Simulation summary

At the DFT (PBEsol) level, the (100) surface of InGa4As5 (I-4) (13.7 Å film) shows a calculated smallest direct gap of 0.793 eV. As measured, Ga0.8In0.2As (alloy, F-43m) has a band gap of 1.13 eV (film, 300 K, direct; epitaxial single crystal on (100) GaAs, n = 1e17-1e18 cm-3, electroreflectance).
At the DFT (PBE) level, BaZrAl$_4$Si$_4$ (P2/m, #10) shows a ΔH$_f$ of -0.19 eV/atom.
At the DFT (PBEsol) level, a Si atom occupying a Ga lattice site in In$_2$ScGaO$_6$ (R3, #146) (1-in-4 replacement) shows a calculated max. energy gap near E$_F$ of 2.255 eV and a calculated E$_{LUMO}$ − E$_{HOMO}$ of 0.000 eV.
According to DFT (PBE), the (10-10) surface plane of potassium aluminium molybdate (KAlMo$_2$O$_8$) (P-3m1, #164) (9.7 Å thick layer) has a calculated band-gap energy of 0.59 eV.